First-principles data

formula  system  functional  remark  change in defect formation energy at -2% biaxial strain in the (001) plane for charge state -2, with the Fermi level at the VBM [meV]
sinoite (N2OSi2)  complex of antisite oxygen on the nitrogen sublattice and boron incorporated on the silicon sublattice, minimum-energy configuration at every charge state  HSE06  the pair may not be bound; it may have changed its form; not checked against measurements  338